Simulation summary

ZrRuCu₂ [P4/mmm] by PBEsol → elastic Debye temperature 394.6 K
Cs₂MoF₅ [P4/mmm], +1.5% biaxial strain in the (001) plane by HSE06 (remark: not the ground state) → strain normal to the (001) plane -0.263 %
MgZnCdSe₂Te [Cm] by PBEsol → hole mass (harmonic mean over directions) 0.310 m_e, shear modulus (Hill average) 16.87 GPa, Young's modulus (Hill average) 45.33 GPa, highest zone-centre vibration of the computed cell 310.2 cm⁻¹, energy of mixing from MgZn2Se2Te and MgCd2Se2Te in the P3m1 structure 0.300 meV/atom, Poisson's ratio (Hill average) 0.344
AuSiAs [R3m] by PBEsol → elastic constant C13 39.68 GPa, elastic constant C33 321.4 GPa, elastic constant C44 12.26 GPa, Poisson's ratio (Hill average) 0.308
Y₃RhAl₃Sn₂ [P-62m] by r²SCAN → formation energy -0.8 eV/atom
V₂CSi [Pmn2₁] by PBEsol+DMFT → largest lasting moment of a d shell in the paramagnet 0.115 μB, largest instantaneous moment of a d shell 1.789 μB, mass enhancement of the quasiparticles 1.207
Pt2CdAl [P4/mmm], on the lattice of Pt2CdZn by PBEsol → density of states within about 0.2 eV of the Fermi level 0.331 states/eV per atom, mean Fermi velocity 6.840 10⁵ m/s, Drude plasma energy (mean over directions) 6.629 eV, Drude plasma energy (in the basal plane) 6.068 eV, Drude plasma energy (along c) 7.628 eV, resistivity times mean free path, ρλ (mean over directions) 12.67 10⁻¹⁶ Ω m²
Mg₅HgO₆ [Amm2] by r²SCAN (remark: without LO-TO splitting) → highest zone-center phonon frequency 652 cm-1
MgZn₂Hg₃S₅Se [Cm] by r²SCAN → hole mass (harmonic mean over directions) 0.281 m_e, highest zone-centre vibration of the computed cell 352.8 cm⁻¹, energy of mixing from MgZn5S5Se and MgHg5S5Se in the Cm structure 8.668 meV/atom
K2YBiSe2S2 [P2/m] by LDA → volume 26 Å³/atom
TaWMo₂P₄ [Amm2] by PBEsol → bulk modulus 237 GPa
Ca₂Cu₃Ga [Cm] by PET-OMat-S (machine-learned potential) (remark: without LO-TO splitting) → highest zone-center phonon frequency 208 cm-1